Computed values

Within r²SCAN, Ca₂RhTaO₆ [P2₁/c] is found to have a Rh 4d orbital occupancy per atom of 7.3, a centroid of the occupied Rh 4d PDOS (E_VBM = 0) of -2.38 eV, a Ta 5d orbital occupancy per atom of 2.4, a centroid of the occupied Ta 5d PDOS (E_VBM = 0) of -5.07 eV, an O 2p orbital occupancy per atom of 5.1 and a centroid of the occupied O 2p PDOS (E_VBM = 0) of -3.74 eV.